hybrid DFT (HSE06) predicts that As on the N site (As_N) in hexagonal GaN (charge +1, spin 1/2, about C1 symmetry, nucleus: Ga with 3 N at 1.92 to 1.93 Å and 1 As at 2.28 Å, 2.28 Å from the atom with the most spin) (remark: the isotropic part lacks core polarization) has a principal ⁶⁹Ga hyperfine value (smallest in size) of -50.4 MHz, a principal ⁶⁹Ga hyperfine value (middle in size) of -53.9 MHz and a principal ⁶⁹Ga hyperfine value (largest in size) of -55.7 MHz.